Simulation summary

* tetragonal CsBaI3 (P4/nmm): r²SCAN+rVV10 net magnetization 0.0 μB/atom
* orthorhombic SrCa2Cd (Cmcm): DFT-PBEsol net magnetization 0.0 μB/atom
* Th2Pd3Ge4 (Cmcm): DFT-r2SCAN net magnetization 0.0 μB/atom
* orthorhombic RbNaTiO3 (Cmcm): r²SCAN+rVV10 net magnetization 0.0 μB/atom
* LiGa2 (P6/mmm): DFT-PBE net magnetization 0.0 μB/atom
* rhombohedral Li4ZnSi2 (R-3m): DFT (LDA) net magnetization 0.0 μB/atom
* orthorhombic IrZn2 (Cmcm): DFT-r2SCAN net magnetization 0.0 μB/atom
* SnMoO4 (I41/a): r²SCAN+rVV10 net magnetization 0.0 μB/atom
* cubic CaPd2Tl (Fm-3m): DFT-r2SCAN net magnetization 0.0 μB/atom
* monoclinic LaOS (C2/m): DFT-r2SCAN net magnetization 0.0 μB/atom
* IrAsSe (P213): DFT-r2SCAN net magnetization 0.0 μB/atom
* NaZr3TiN5 (C2/m): DFT-r2SCAN net magnetization 0.0 μB/atom
* Ba2La2MgW2O12 (R-3): DFT-r2SCAN net magnetization 0.0 μB/atom
* trigonal HfNb2C3 (P-3m1): DFT-PBEsol net magnetization 0.0 μB/atom
* monoclinic Zn2(SO4)S (P21): DFT-r2SCAN net magnetization 0.0 μB/atom
* cubic Cd3SiO5 (P-43m): DFT-HSE06 net magnetization 0.0 μB/atom
* orthorhombic Cs2GeSbAs (Pbam): r²SCAN+rVV10 net magnetization 0.0 μB/atom
* tetragonal La4Zn3As8 (P-42m): r²SCAN+rVV10 net magnetization 0.0 μB/atom
* orthorhombic LiAlSi2S6 (C222): r²SCANh net magnetization 0.0 μB/atom
* monoclinic KBeBO3 (P21): r²SCAN+rVV10 net magnetization 0.0 μB/atom
* trigonal TeSe2O6 (P-3): r²SCAN+rVV10 net magnetization 0.0 μB/atom
* cubic Os2TaGa (Fm-3m): r²SCAN+rVV10 net magnetization 0.0 μB/atom
* tetragonal Mo9Al2Si (P42/mmc): DFT-r2SCAN net magnetization 0.0 μB/atom
* cubic Ga4SnTeSe3 (Pa-3): r²SCAN+rVV10 net magnetization 0.0 μB/atom
* cubic Cs3ScI6 (Fm-3m): r²SCAN+rVV10 net magnetization 0.0 μB/atom
* ThPa3Co4Sn4 (R3m): DFT-r2SCAN (remark: the magnetic order is undecided) net magnetization 0.1 μB/atom
* trigonal Y2ThRh9H3 (P-3m1): DFT-r2SCAN net magnetization 0.0 μB/atom
* cubic Li2ScIn (Fm-3m): DFT-PBEsol net magnetization 0.0 μB/atom
* KLaPd4 (F-43m): DFT-r2SCAN net magnetization 0.0 μB/atom
* trigonal NaSc(SO4)2 (P3): r²SCAN+rVV10 net magnetization 0.0 μB/atom
* Rb2TiBr6 (Fm-3m): DFT-r2SCAN net magnetization 0.0 μB/atom
* ReTe2 (F-43m): r²SCAN+rVV10 net magnetization 0.0 μB/atom